1. SrO2 [C2/c], (010) surface, 5.7 Å film: DFT-PBEsol electron affinity 1.29 eV
2. Mg2PtGaO6 [R3], neutral Ga-on-Pt antisite, 40-atom cell, from the pure elements: r2SCAN+D3(BJ) formation energy -1.88 eV
3. FePt5 [P4/mmm], (101) surface, 8.0 Å film: DFT (LDA) (remark: doubtful: it includes the strain energy of another functional's geometry) surface energy 2.63 J/m2
4. SrPtGa3 [I4mm]: DFT-PBEsol density of states within about 0.2 eV of the Fermi level 0.424 states/eV per atom, shear modulus (Hill average) 32.31 GPa, Young's modulus (Hill average) 85.19 GPa, elastic constant C11 117.5 GPa, elastic constant C12 39.78 GPa, elastic constant C13 66.77 GPa
5. NbCoGe [P63mc], (11-20) surface, 4.0 Å film: DFT-PBEsol surface energy 2.22 J/m2
6. MgScNi [P31m], Cu incorporated on the Ni sublattice (Cu_Ni) (9-fold site), substitution level 1/9: DFT-r2SCAN lattice constant a 6.994 Å, lattice constant c 3.749 Å, mean distance from the doped site to its 9 nearest neighbours 2.822 Å, change in volume per atom 0.772 %
7. MgLa5Sc2 [I4mm]: DFT-PBEsol density of states within about 0.4 eV of the Fermi level 1.335 states/eV per atom
8. Ni2AuCu [I-4m2]: DFT-PBEsol density of states within about 0.2 eV of the Fermi level 1.298 states/eV per atom, mean Fermi velocity 2.097 10⁵ m/s, spin polarisation near the Fermi level -57.90 %, shear modulus (Hill average) 61.15 GPa, Young's modulus (Hill average) 166.3 GPa, elastic constant C11 237.6 GPa
9. Rb₂PdBr₄Cl₂(101) [I4/mmm], film thickness 11.8 Å: DFT-PBEsol electron affinity 5.42 eV
10. Na₁₆Ba₆N [Im3̄m]: r2SCAN+SOC density of states within about 0.4 eV of the Fermi level 0.742 states/eV per atom
11. Ti₅MnRh₄ [P4/mmm]: DFT-PBEsol volume 14.1 Å³/atom
12. YCu₂Ga₂ [I4/mmm]: DFT-r2SCAN lattice constant a 4.134 Å, lattice constant c 9.882 Å
13. Co₂NiAl(112̄0) [R3m], film thickness 3.8 Å: DFT-PBEsol work function 4.36 eV
14. Ge₇S₂Se₂Te₃ [Cm], neutral Se antisite on the S site (Se_S) (site 1 of 2), relative to the pure elements, supercell of 56 atoms: PET-OMAD-S (machine-learned potential) formation energy 0.01 eV
15. MnIrCoAl [F-43m], (110) surface, 8.3 Å film: DFT-r2SCAN density of states within about 0.2 eV of the Fermi level 0.604 states/eV per atom, spin polarisation near the Fermi level -1.26 %, largest spin moment on one atom 3.871 μB
16. stannite Cu₂ZnSnSe₄: DFT-HSE06 calculated gap between filled and empty levels 0.646 eV
17. Ti₃Ru [Immm]: DFT-r2SCAN volume 15.7 Å³/atom
18. Rh₂Pt₇(101̄0) [P3̄1m], film thickness 4.1 Å: PET-MAD-S 1.6 (machine-learned potential) surface energy 2.26 J/m2
19. zinc-blende MgSe [F4̄3m]: DFT-HSE06 lattice constant a 5.954 Å
20. Zr2Co6B [Fm-3m], neutral Zr-on-Co antisite, 36-atom cell, from the pure elements: PET-OMat-S (machine-learned potential) formation energy 1.60 eV
21. PbCd₂Se₃ [C2/c], neutral Se vacancy (V_Se) (site 2 of 2), relative to the pure elements, supercell of 36 atoms: DFT-HSE06 (remark: doubtful: it includes the strain energy of another functional's geometry) formation energy 2.66 eV
22. Ga₆PAs₅(010) [Cm], film thickness 11.9 Å: DFT-r2SCAN surface energy 0.73 J/m2
23. LiBaBi(100) [P4/nmm], film thickness 14.9 Å: HISS calculated smallest direct gap 1.343 eV
24. MgZrRuRh [P4mm], neutral Zr antisite on the Rh site (Zr_Rh), 32-atom host supercell: DFT-r2SCAN density of states within about 0.4 eV of the Fermi level 0.407 states/eV per atom
25. Ga3Al2N4P [Cm], neutral P-on-Ga antisite (site 3 of 3), 30-atom cell, from the pure elements: PET-OMat-S (machine-learned potential) formation energy 2.37 eV
26. MoTe₂ [P6̄m2], free-standing 2D crystal, 4-layer stack: rVV10 mean electron effective mass 0.62 m_e
27. Hf₂Co₂Au(101) [P4/mbm], film thickness 10.2 Å: HISS density of states within about 0.2 eV of the Fermi level 0.518 states/eV per atom
28. Ti₅Ge₃O [P6₃/mcm], neutral Ge vacancy (V_Ge), 36-atom host supercell: DFT-PBEsol (remark: doubtful: the average over energy may be far from the value at the Fermi level itself, and can even change the other way) density of states within about 0.4 eV of the Fermi level 0.646 states/eV per atom
29. LaPd₂Ga [P6₃/mmc]: DFT-PBEsol volume 19.9 Å³/atom
30. TaW₄Mo [P2₁/m]: DFT-r2SCAN volume 16.1 Å³/atom
31. Ca₃Ag₂Zn [P4/mmm]: r2SCAN+SOC volume 24.9 Å³/atom
32. Sr₂CaAu(010) [Pnma], film thickness 20.6 Å: DFT-r2SCAN density of states within about 0.2 eV of the Fermi level 0.892 states/eV per atom